Simulation summary

According to PBEsol on rescaled r²SCAN geometries, a free-standing 0.74 nm diameter [100] nanowire of TaN [Fm-3m] (18 atoms per repeat, as Ta9N9) (remark: this method missed its lab check on elements' work functions) has a workfunction ϕ of 3.63 eV.
At the r²SCAN+rVV10 level, zinc blende Zn0.67Mg0.33O with Sc on 4.17% of the cation sites and compensating vacancies on 2.08% of the cation sites (stress-free, one quasi-random Zn29Mg16Sc2O48 cell) (remark: not checked against measurements) shows an a of 4.556 Å.
According to r²SCAN-D4/SMD//B3LYP-D4 with no outer waters, the aqueous conversion of [Ce(C2H4O7P2)(H2O)4]⁻ (roughly pentagonal bipyramidal, doublet, ligand bound by 3 phosphoryl O, protonated at alcohol O) to [Ce(C2H5O7P2)(OH)(H2O)5]⁻ (square antiprismatic, doublet, ligand bound by 2 phosphoryl O, protonated at alcohol O and phosphoryl O) (balanced by liquid water; ligand, in any protonation state: 1-hydroxyethane-1,1-diphosphonate) (remark: not checked against measurements; Ce's f orbital was held fixed, which can move it by several kJ/mol) has a standard-state Gibbs free energy change (25 °C) of 16.0 kJ mol⁻¹.
According to ωB97M-V//r²SCAN+rVV10, the reaction AsH2C(CH3)3(g) + CH3* → AsHC(CH3)3* + CH4(g) (exchange with a surface group; the molecule's H atom bonds to the surface group's C atom, and the rest of the molecule stays on the surface) at a surface In atom on otherwise clean 2×2-reconstructed InP(111)A (co-adsorbed H on an adjacent P, slab supercell with 1.80 nm² surface area per side) (remark: not checked against measurements) has an adsorption energy before reaction (negative if bound) of -0.89 eV, an energy change on going from the separated reactants to the separated products of -1.22 eV, a reaction energy from separated reactants to adsorbed products, before desorption of -1.46 eV and a desorption energy of the gaseous product of 0.23 eV.